Simulation summary

* Mo2S3Se, free-standing 2D crystal: DFT (r2SCAN) IP 5.9 eV
* Ca2PbO4 (space group Pbam), (010) surface, 19.8 Å film: DFT-PBE IP 5.1 eV
* TiSi3C4 (space group P3m1): PET-OMAD-S+D3(BJ) (machine-learned potential) lowest zone-center optical phonon frequency (negative if imaginary) 121.0 cm^-1
* ZrTiSe4 (space group P2/m, #10): PBE+D3(BJ) unit-cell parameter a 5.930 angstrom, unit-cell parameter b 3.613 angstrom, lattice parameter c 6.267 angstrom, calculated density 5.627 g/cm^3, mean distance to the closest neighbouring atom 2.585 angstrom, β angle of the conventional unit cell 90.06 degrees
* ZnS (space group P4_2/mnm, #136), (001) facet, 7.6 Å thick film: HSE06@PBE computed minimum direct band gap 3.763 eV; vs measured: bulk ZnS (zincblende, F-43m): band gap 3.8 eV (direct)
* CuSn4 (space group Ccce, #68), (110) facet, 11.1 Å thick film: MS2 workfunction 4.2 eV
* Zn, (0001) slab, approx. thickness 7 Å, Hg instead of the outermost Zn: WC workfunction 3.9 eV
* TaVN2 (space group P-6m2, #187), (11-20) facet, 7.2 Å thick film: DFT-PBE N(E) within ~0.2 eV of EF 0.681 states/eV per atom
* WRe (space group Cmmm, #65), Mn atom occupying a W lattice site, dopant: Mn, 25%: DFT (LDA) N(E) within ~0.4 eV of EF 0.870 states/eV per atom, degree of spin polarisation around EF 10.00 %, total magnetic moment per cell 2.499 μB, max. atomic spin moment ms 2.420 μB
* CuZnO2 (space group P3m1), neutral Zn vacancy, 36-atom cell, from the pure elements: SevenNet-0 (machine-learned potential) defect formation energy 3.8 eV
* AgCuIn4 (space group I422), neutral Ag vacancy, 24-atom cell, from the pure elements: r2SCAN+SOC (remark: doubtful: it includes the strain energy of another functional's geometry) defect formation energy 0.3 eV
* V2HfTa2C5 (space group Immm, #71), (010) facet, 6.6 Å thick film: DFT-PBEsol computed band gap 0.0 eV
* YBi3O4Cl4, sheet: MACE-MPA-0 (machine-learned potential) (remark: doubtful: the cell and its end members may not have kept one structure) alloy formation energy referenced to the corresponding BiOCl and YOCl sheets 0.978 meV per atom
* Sn3Si2 (space group R-3m, #166), neutral Si-site vacancy (next to 4 Sn), supercell size: 30 atoms: DFT-PBE N(E) within ~0.4 eV of EF 0.235 states/eV per atom
* InBSbAs (space group P3m1), neutral Sb-on-As antisite, 36-atom cell: DFT-PBE N(E) within ~0.4 eV of EF 0.112 states/eV per atom
* zinc-blende GaSb (space group F-43m, #216), (110) facet, 8.8 Å thick film: DFT-PBE CBM depth below vacuum 4.0 eV; vs measured: electron affinity 4.06 eV (single crystal, (110) face, photoelectric threshold minus gap)